DFT results

r2SCAN+rVV10 and r2SCAN gives tetragonal Ag4HfTe4 [I-42m, No. 121] a C11 of 58.8 GPa, a C12 of 32.6 GPa, a C13 of 37.0 GPa, a C33 of 61.6 GPa, a C44 of 12.5 GPa and a C66 of 20.0 GPa. HSE06 + spin-orbit coupling gives free holes in trigonal Cu2MgS2 [P-3m1, No. 164] a Seebeck coefficient at 900 K and a carrier concentration of 1e+18 cm⁻³ of 736 μV K⁻¹, a Seebeck coefficient at 900 K and a carrier concentration of 1e+19 cm⁻³ of 538 μV K⁻¹, a Seebeck coefficient at 900 K and a carrier concentration of 1e+20 cm⁻³ of 344 μV K⁻¹ and a Seebeck coefficient at 900 K and a carrier concentration of 1e+21 cm⁻³ of 177 μV K⁻¹. HSE06 + spin-orbit coupling gives rhombohedral Ag3Sc3TiS8 [R-3m, No. 166] a σa/τ (undoped, 900 K) of 0.0010 ×10¹⁸ per Ω m s and a conductivity-to-relaxation-time ratio (undoped, c direction, 900 K) of 0.00075 ×10¹⁸ per Ω m s. r2SCAN predicts that monoclinic YIn3S6 [P2_1/m, No. 11] (at 600 K) has a median free path of the heat carriers of 9.0 nm, a κ-weighted median phonon speed of 2.2 km s⁻¹ and a median τph (heat carriers) of 4.0 ps.